DFT results

1. Pb3 S2 Te1 (space group I4/mmm), -1.5% [001] uniaxial strain: LDA volume 27.2 Å³ per atom